crystal & symmetry & system & method & remark & γ_surf [J/m2] \\
\hline
SnRh2Y3(1 0 1) & P4/mmm & film thickness 9.7 Å & PET-OMAD-S (machine-learned potential) & - & 1.32 \\
Cu2Ge(0 0 1) & P4/nmm & film thickness 11.9 Å & r2SCAN & - & 0.93 \\
LiCu2Si & Fm-3m & (110) surface, 6.0 Å film & optB88-vdW & doubtful: it includes the strain energy of another functional's geometry & 1.34 \\
Al4RhYGe2(11-20) & R-3m & film thickness 8.2 Å & PBEsol & - & 1.37 \\
NiZrSi(0 0 1) & I4/mmm & film thickness 12.9 Å & optB86b-vdW & doubtful: it includes the strain energy of another functional's geometry & 2.05 \\
NiPtSr2O6(11-20) & R-3 & film thickness 5.6 Å & LDA & doubtful: it includes the strain energy of another functional's geometry & 1.33 \\
SiN2(1 1 0) & Pa-3 & film thickness 9.4 Å & PET-OMat-S (machine-learned potential) & - & 4.10 \\
SnZrScC(11-20) & P-6m2 & film thickness 8.3 Å & HSE03 & doubtful: it includes the strain energy of another functional's geometry & 1.89 \\